First-principles data

DFT-LDA gives In₃AlSbP₃ in No. 25 (remark: without LO-TO splitting) a highest Γ-point phonon frequency of 397 1/cm.
CHGNet 0.3.0 (machine-learned potential) gives In₃AlP₄ in No. 6 a volume per atom of 24.5 Å³ per atom.